Computed values

1. KGdOSe(112̄0) surface (space group R3m), 7.7 Å thick: DFT (PBE) EA 2.45 eV
2. wurtzite GaN (space group P63mc), (11-20) surface, 4.8 Å film: WC EA 4.20 eV; vs measured: GaN (P63mc): electron affinity = 4.1 eV (n-type)
3. InGaAlN₃(100) surface (space group P2₁), 9.8 Å thick: PBEsol+D3(BJ) EA 4.10 eV
4. Na3I2Br (space group P-6m2), (11-20) surface, 8.6 Å film: DFT (LDA) EA 2.95 eV
5. Sc₂InN₃(101̄0) surface (space group P3̄m1), 14.0 Å thick: DFT (PBE) EA 3.04 eV
6. brookite TiO2 (space group Pbca), (010) surface, 9.2 Å film: DFT (LDA) EA 5.70 eV; vs measured: TiO2 (phase not stated): electron affinity = 4.2 eV (approximate, solar cell photoanode)
7. ScCu₂GaO₄(112̄0) surface (space group P3̄m1), 4.6 Å thick: DFT (r2SCAN) EA 3.27 eV
8. GeSi₃(100) surface (space group C2), d_slab = 13.5 Å, hydrogen termination: DFT (r2SCAN) EA 4.11 eV
9. Mg₄I₃Br₅, freestanding sheet: TPSS EA 2.39 eV
10. SnSb2Te4 (space group R-3m), sheet, 2 layers: optB88-vdW EA 4.54 eV
11. M'-YTaO4 (space group P2/c), (010) surface, 11.1 Å film: DFT (LDA) EA 3.67 eV
12. Bi₄Sb₂Te₉, freestanding sheet: vdW-DF-C09 EA 4.37 eV
13. 3R-MoSSe (space group R3m), sheet, 1 layer: PBE+D3(BJ) (remark: doubtful) EA 3.58 eV
14. SnSb₂Se₂Te₂ (space group R3m), freestanding sheet, 1-layer: PBEsol+D3(BJ) (remark: doubtful) EA 4.64 eV
15. HgZn5Te6 (space group Cm), (010) surface, 6.5 Å film: HSE06@PBE EA 3.40 eV
16. CdSn₅O₆ (space group Pm), freestanding sheet, 1-layer: PBE+D3(BJ) (remark: doubtful) EA 3.21 eV
17. Mg4S2SeTe (space group P3m1), (11-20) surface, 6.3 Å film: DFT (PBE) EA 3.20 eV
18. As2O3 (space group Fdd2), sheet, 2 layers: PBE+D3(BJ) EA 2.28 eV
19. YN (yttrium(III) nitride), (001)-oriented film, ≈12 Å thick, Y → Lu substitution at the outermost Y sites: DFT (PBE) EA 3.51 eV
20. chalcopyrite CuTlSe₂(110) surface, 6.2 Å thick: WC EA 4.82 eV
21. chalcopyrite CGSe(110) surface, 5.9 Å thick: PBE+D3(BJ) EA 4.66 eV; vs measured: CuGaSe2 (I-42d): electron affinity = 4 eV
22. RbBr (rubidium bromide), (001)-oriented film, ≈10 Å thick, Rb → K substitution at the outermost Rb sites: DFT (PBEsol) EA 1.82 eV
23. GaSe (gallium monoselenide), freestanding sheet: PBE0@PBE EA 3.01 eV
24. 1T-SnSSe, freestanding sheet, 2-layer: HSE06@PBE (remark: doubtful) EA 4.85 eV
25. SrMg₂N₂(112̄0) surface (space group P3̄m1), 7.3 Å thick: DFT (PBEsol) EA 2.21 eV
26. GeSiO₄(010) surface (space group Cmmm), 12.4 Å thick: DFT (PBEsol) EA 5.79 eV
27. Bi₂Te₃ (dibismuth tritelluride) (space group R3̄m), freestanding sheet, 2-layer: DFT (LDA) EA 4.69 eV; vs measured: Bi2Te3 (R-3m): electron affinity = 5.2 eV
28. α-aluminium oxide(0001) surface (space group R3̄c), 8.7 Å thick: DFT (PBE) EA 1.76 eV; vs measured: Al2O3 (phase not stated): electron affinity = 1 eV
29. cubic Ag2O (space group Pn-3m), (111) surface, 8.1 Å film: WC EA 4.58 eV
30. InScO₃(101̄0) surface (space group P6₃/mmc), 6.0 Å thick: DFT (PBE) EA 4.56 eV
31. 2H-tungsten(IV) telluride (space group P6₃/mmc), freestanding sheet, 1-layer: rVV10 EA 3.80 eV
32. HgInAlO₄(112̄0) surface (space group R3m), 5.0 Å thick: PBEsol+D3(BJ) EA 4.97 eV